DFT results

With r2SCAN meta-GGA, we obtain for VW3C2N2 (No. 156) a density of states within about 0.2 eV of the Fermi energy of 0.259 states/eV per atom.
With mBEEF, we obtain for LiRhCo2C (No. 123) a net magnetic moment μ of 0.44 Bohr magnetons per atom.
With WC, we obtain for PdAu4Ag (F-43m) (remark: doubtful: it includes the strain energy of another functional's geometry) a formation energy from the elements of 0.18 eV atom⁻¹.
Calculations on MnBi2O6 (P-31m) with DFT (PBEsol) (remark: not the ground state) yield a net magnetic moment μ of 0.30 Bohr magnetons per atom.
With r2SCAN meta-GGA, we obtain for Mg2NaAlSe4 (No. 121) an elastic constant C33 of 41.16 GPa, an elastic constant C44 of 24.27 GPa, an isotropic Poisson ratio (VRH) of 0.353, a polycrystalline longitudinal sound velocity of 4.346 km/s, a v_t (polycrystal) of 2.073 km/s and a Debye temperature from elastic constants of 233.2 K.
Calculations on Fe7Al (I4/mmm) (+1.2% biaxial strain in the (001) plane) with MACE-MPA-0 (machine-learned potential) yield a volume of 12.0 Å³ per atom.
Calculations on Fe2Ni9As (No. 123) with DFT (PBEsol) yield a net magnetic moment μ of 0.85 Bohr magnetons per atom.
With DFT (PBEsol), we obtain for MnTiCu (P4/nmm) a formation energy from the elements of 0.04 eV atom⁻¹.